| Crystal | Case | Theory | Remark | Relative variation of the area per atom [%] |
|---|---|---|---|---|
| H<sub>2</sub>FeO<sub>2</sub> | Co on the Fe site (Co<sub>Fe</sub>) in a sheet, 1 in 7 | r²SCAN | doubtful: the reference from which the result counts may be unsound | -2.515 |